First-principles data

- TaCo4Cu (F-43m): PBEsol (remark: without LO-TO splitting) ω<sub>max</sub>(Γ) 431 cm⁻¹
- ZnPb<sub>2</sub>SnTe<sub>4</sub> (P2/m): HSE06 (remark: doubtful: it includes the strain energy of another functional's geometry) E<sub>f</sub> -0.34 eV per atom
- Y<sub>6</sub>NiGe<sub>2</sub> (P-62m), ε<sub>biax</sub> = -2% in the (10-10) plane: PET-OMAD-S (machine-learned potential) mean atomic volume 23.6 Å³/atom
- Ba3ScAlO6 (Cmmm): HSE06 mean atomic volume 15.6 Å³/atom